At the r2SCAN level, K₃LuF₆ (potassium lutetium fluoride) (P2₁/c) shows a net magnetic moment μ of 0.00 μ_B/atom.
At the r2SCAN level, EuPtSb (europium platinum antimonide) (F4̄3m) shows a ΔE_f of -0.99 eV/atom.
When Lu2Co17 (phase not stated) is measured, the saturation moment per atom is 1.44 μB (4.2 K). According to r2SCAN, Lu2Co17 (R-3m) has a net magnetic moment μ of 1.51 μ_B/atom.
According to r2SCAN, EuTaCN (R3m) has a bulk elastic modulus of 196 GPa.
At the HSE06 level, NaHF(BF₄) (Cc) shows a calculated direct band gap of 10.17 eV.
According to HSE06, NaSrSb (P4/nmm) has a calculated direct band gap of 1.56 eV.
According to r2SCAN, BaNiC₂ (barium nickel carbide) (P4/nmm) has a mean atomic volume of 21.0 Å^3/atom.
According to r2SCAN, Rb₃LaCl₆ (rubidium lanthanum chloride) (Fm3̄m) has a net magnetic moment μ of 0.00 μ_B/atom.
According to r2SCAN, CaMnF₅ (calcium manganese fluoride) (C2/c) has a ΔE_f of -3.44 eV/atom.
According to derived from r2SCAN and from the RPA on the volume (on PBEsol's orbitals), rock-salt rubidium iodide has a contraction due to the RPA correction of 3.1 %.
At the r2SCAN level, La₂ZrS₅ (lanthanum zirconium sulfide) (Pbam) shows a ΔE_f of -2.26 eV/atom.
At the r2SCAN+rVV10 level, ZnAl₄TcS₈ (zinc aluminum technetium sulfide) (R3̄m) shows a ρ of 3.52 g/cm3, an energy relative to the most stable decomposition products of 59 meV per atom, a cohesive energy per atom of 4.50 eV/atom and a density of states at the Fermi level of 0.20 per eV per atom.
According to rev-vdW-DF2, KAsSeS (Cm) has a ρ of 3.33 g/cm3 and an energy relative to the most stable decomposition products of 16 meV per atom.
According to PBE, the Li-Sc-Cu-Al compound Li₂ScCu₂Al (P3m1) (spin polarisation off) has a ΔE_f of -0.25 eV/atom.
According to r2SCAN+U+rVV10, KMnCl4 (P-1) has a mean atomic volume of 25.6 Å^3/atom.
At the PBE level, TaReB (tantalum rhenium boride) (P6̄2m) (spin polarisation off) shows a mean atomic volume of 12.7 Å^3/atom.